Calculated properties

## ordered In0.6Al0.4N [I-4m2]
LDA results
formation enthalpy: -0.8 eV atom⁻¹

## 6H-SZn, pressure: 4.5 GPa
r2SCAN results
volume change: -4.995 %

## AgAl2Ru3Ti2 [P4/mmm]
r2SCAN results
D(E) averaged from about 0.2 eV below to about 0.2 eV above E_F: 0.221 states/eV per atom

## CoIrMo2Ru2Si6 [Fmm2], strained +2.4% in shear between [010] and [001]
optB86b-vdW results
D(E) averaged from about 0.4 eV below to about 0.4 eV above E_F: 0.445 states/eV per atom